DFT results

Formula & Symmetry & Method & Result \\
\hline
rhombohedral CsRbGa2H8 & R-3m & r2SCAN shifted to the HSE06 gap & onset of direct absorption at 1 per μm 5.96 eV; theoretical onset above band gap 0.27 eV; onset of direct absorption at 10 per μm 6.11 eV; direct absorption at 589 nm 0.00 per μm; efficiency of an ideal solar cell 0.5 μm thick by direct absorption 0.0 % \\
monoclinic RbMgMnCl5 & C2/c & r2SCAN+U+rVV10 & distance to the next valence band of its spin 0.00 eV \\
tetragonal Ni7ZnAs2 & I4/mmm & DFT (r2SCAN) & resistivity times mean free path along worst axis 15.2 ×10⁻¹⁶ Ω m² \\
cubic V2CrCo3Ga2 & Pn-3m & DFT (r2SCAN) & plasma frequency 2.14 eV; rms Fermi velocity 2.54 ×10⁵ m/s; resistivity times mean free path 29.7 ×10⁻¹⁶ Ω m²; spin polarisation of current 97 % \\